First-principles data

| Compound | Symmetry | System | Theory | Remark | Result |
|---|---|---|---|---|---|
| zincblende Al0.75Sc0.25N containing substitutional Mg (4.17 at.%, cation basis) and O (4.17 at.%, anion basis) | - | no applied stress, one SQS realization with cell contents Al34Sc12Mg2N46O2 | HSE06 on r2SCAN+rVV10 geometries | not checked against measurements | relative energy (wurtzite phase = 0) 108.5 meV per formula unit |
| TaN | P-62m | Cl trapped at a vacancy of N | r2SCAN+rVV10 on rescaled r2SCAN geometries | not checked against measurements; the small cell strains the interstitial, raising its energy | log₁₀ c_v for 50% Cl trapping at 100 °C (c_v in vacancies per host atom) -49.0; log₁₀ c_v for 50% Cl trapping at 400 °C (c_v in vacancies per host atom) -27.0; log₁₀ c_v for 50% Cl trapping at 800 °C (c_v in vacancies per host atom) -16.8 |
| bare TiO2 anatase (101) surface | - | O atom (bonded to H and C, and to Ti of the surface) of intact adsorbed MeOH, surface coverage 0.86 nm⁻² | PBEsol ΔSCF on r2SCAN+rVV10 geometries | - | E_B(O 1s) (adsorbate-free surface E_vac = 0, calibrated to one experimental line) 539.19 eV; O 1s core-level shift with respect to the substrate line 3.52 eV |
| rutile cell of 8 TiO2 formula units with substitution of 1 Sc for Ti and 1 F for O | - | lowest-energy config. found, stress = 0, s.g. Imm2, ideal-rutile axes a ≤ b | r2SCAN+rVV10 | this method missed its lab check; undoped rutile TiO2 comes out much too soft | soft-mode frequency ω_s in the a direction 98 1/cm; frequency of the soft mode polarized along b 98 1/cm; soft phonon frequency for polarization along c 135 1/cm; Δε_soft/ε_ion along a 0.16; relative weight of the soft mode in the phonon part of the permittivity (E ∥ b) 0.16; relative weight of the soft mode in the phonon part of the permittivity (E ∥ c) 0.19 |
| yttrium and germanium co-doped monoclinic ZrO2 (P21/c) on 6.25% and 3.12% of cation sites respectively, with 1.56% of O sites vacant for charge compensation | - | no applied stress, one SQS realization with cell contents Zr29Y2GeO63 | r2SCAN+rVV10 | not checked against measurements | smallest of the three pseudocubic lattice parameters 5.162 Å; b_pc (a_pc ≤ b_pc ≤ c_pc) 5.229 Å; longest pseudocubic lattice parameter 5.317 Å |
| amorphous HfO2 surface with an OH density of 6.7 nm⁻² | - | reaction Hf(NEtMe)4 → HfC12H32N4(H)* (in which the surface's O-H bond parts, with what it took from the surface in brackets; Hf(NEtMe)4 = tetrakis(ethylmethylamido)hafnium) at a full inhibitor layer of (dimethylamino)trimethylsilane (bound by SiMe3(NMe2) + H* → SiC3H9* + C2H7N; 2.5 per nm²), less one molecule per cell,, surface cell area 1.19 nm² | r2SCAN+rVV10 | not checked against measurements; crowded by its periodic images; one patch of a glass that a learned potential made | transition-state energy relative to the adsorbed state 0.74 eV |
| amorphous Al2O3 surface with an OH density of 7.2 nm⁻² | - | reaction Mo(MeCp)(CO)2(NO) → Mo(MeCp)(CO)(NO)* + CO (Mo(MeCp)(CO)2(NO) = dicarbonyl(methylcyclopentadienyl)(nitrosyl)molybdenum) at a full inhibitor layer of acetic acid (bound by AcOH + OH* → C2H3O2* + H2O; 5.4 per nm²), less one molecule per cell,, supercell area 1.11 nm², p_gas = 10 Pa | transition-state theory on HSE06-D3(BJ)//r2SCAN+rVV10 | not checked against measurements; one patch of a glass that a learned potential made; the reference layer relaxed to a lower form; the slab has a lower form; with estimated vibrations | log10 of the net rate per site in s⁻¹ at 150 °C, ignoring competing reactions -30.3; log10 of the net rate per site in s⁻¹ at 250 °C, ignoring competing reactions -25.0; log10 of the net rate per site in s⁻¹ at 350 °C, ignoring competing reactions -21.4 |
| amorphous In-Ga-Zn oxide (In:Ga:Zn = 2:1:3) | - | H atom (of a hydroxyl; nearest O at 1.014 and 1.52 Å; its O has Zn at 1.98 Å (which has 4 O), In at 2.16 Å (5 O), Zn at 2.33 Å (4 O)) at an O vacancy holding two H (charge +2; as one H on metal and a hydroxyl; the missing O was bonded to 1 In and 2 Zn; nearest metals Zn at 1.9 Å, In at 2.2 Å, Zn at 2.4 Å, In at 3.1 Å and Zn at 3.6 Å) | LAK on r2SCAN geometries | such values missed their lab check, which had only other elements; a learned potential made the glass | nuclear quadrupole coupling constant C_Q of ²H 0.149 MHz; quadrupolar asymmetry parameter η_Q 0.10 |